Computed values

Within PBEsol, MgScMoO4 (Imma) is found to have a density of states N(E) averaged over approximately E_F ± 0.4 eV of 0.373 states/eV per atom, a Hill shear modulus of 59.29 GPa, a VRH-averaged elastic modulus E of 160.3 GPa, a Poisson's ratio (Hill) of 0.352, a polycrystalline longitudinal sound velocity of 7.334 km/s and a S-wave velocity of the polycrystalline material of 3.505 km/s. Within LDA, RbKPtH2 (R3m) is found to have a V/N of 24.3 Å3/atom. Within GW (G0W0@HSE06), bismuth trifluoride (Cmcm) is found to have a calculated E_g (direct) of 7.658 eV. Within SevenNet-0+D3(BJ) (machine-learned potential), LiAg3TiSe2S2 (Cmm2) (remark: doubtful: the cell and its end members may not have kept one structure) is found to have a formation energy referenced to the P-43m phases of LiAg3TiSe4 and LiAg3TiS4 of -10.99 meV atom⁻¹. Within r2SCAN, Rb4HClBr2 (P2/m) (-1% uniaxial strain along [001]) is found to have a minimum optical phonon frequency ω_min at the Γ point (imaginary modes negative) of 34.70 cm^-1. Within HSE06, SrAg2S2 (I4_1/amd) (+1% uniaxial strain along [110]) is found to have a calculated E_g (direct) of 3.047 eV, a strain energy of 0.255 meV atom⁻¹ and an applied uniaxial stress (σ > 0 for tension) of 0.335 GPa. CaSc2ZrO6 (R-3) was studied in r2SCAN (remark: doubtful), where its directionally averaged hole effective mass (harmonic mean) equals 1.232 m_0. Within MACE-MPA-0 (machine-learned potential), PbSi7C2Ge6 (Imm2) (-0.8% uniaxial strain along [001]) (remark: without LO-TO splitting) is found to have a highest phonon wavenumber at q = 0 (without LO–TO splitting) of 486 cm^-1. Within LDA, ordered AlAs0.5Sb0.5 (R-3m) is found to have a density of states N(E) averaged over approximately E_F ± 0.2 eV of 0.374 states/eV per atom and a Fermi-surface average of v_F of 8.503 10⁵ m/s. Ti2GaN (R-3m) (+0.75% shear strain between [1-100] and [0001]) was studied in PET-OMat-S (machine-learned potential) (remark: without LO-TO splitting), where its highest phonon wavenumber at q = 0 (without LO–TO splitting) equals 599 cm^-1. Within PBEsol, KNaS2O5 (P2_1/m) is found to have a Debye temperature Θ_D from the average sound velocity of 204.3 K. Within HSE06, LiPdAl2 (Fm-3m) is found to have a density of states N(E) averaged over approximately E_F ± 0.2 eV of 0.192 states/eV per atom and a Fermi-surface average of v_F of 12.53 10⁵ m/s. SrMgAg2Zn2 (P-3m1) was studied in PET-OMat-S (machine-learned potential), where its formation energy per atom equals -0.25 eV/atom. HfZr3O8 (C222) was studied in PBEsol, where its V/N equals 14.1 Å3/atom. Within PBEsol, Ni2AgSn (P63/mmc) (remark: without LO-TO splitting) is found to have a highest phonon wavenumber at q = 0 (without LO–TO splitting) of 243 cm^-1. Within LDA, PdBi2 (Pa-3) is found to have a density of states N(E) averaged over approximately E_F ± 0.4 eV of 0.464 states/eV per atom. NiSnF6 (R-3) was studied in WC+U, where its maximum spin magnetic moment on a single atom equals 1.829 μB. Na2RuZnC6N6 (Fm-3m) was studied in HSE06, where its calculated electronic band gap equals 3.77 eV. Within HSE06+D3(BJ), Bi3S3O2 (I4/mmm) (-1.5% uniaxial strain along [100]) is found to have a calculated E_g (direct) of 0.642 eV, a strain energy of 1.499 meV atom⁻¹ and an applied uniaxial stress (σ > 0 for tension) of -1.625 GPa. Within LDA (VWN), Y2RuP (Amm2) is found to have a density of states N(E) averaged over approximately E_F ± 0.2 eV of 0.539 states/eV per atom and a Fermi-surface average of v_F of 3.326 10⁵ m/s. KNaCdSe2 (I-4m2) was studied in LDA (remark: without LO-TO splitting), where its highest phonon wavenumber at q = 0 (without LO–TO splitting) equals 259 cm^-1. TiVMo2O6 (R3) was studied in PET-OMat-S (machine-learned potential) (remark: doubtful: the cell is unstable against strain in DFT), where its Hill shear modulus equals 68.96 GPa, its VRH-averaged elastic modulus E equals 181.6 GPa, its elastic stiffness c11 equals 255.3 GPa, its elastic stiffness c12 equals 124.8 GPa, its elastic stiffness c13 equals 126.6 GPa and its elastic stiffness c33 equals 221.2 GPa. Mg3Cd4S5Se2 (R3m) was studied in LDA (remark: doubtful: it includes the strain energy of another functional's geometry), where its formation energy per atom equals -0.95 eV/atom. Within r2SCANh, YGaAlN3 (P6_3mc) is found to have a calculated E_g (direct) of 3.317 eV.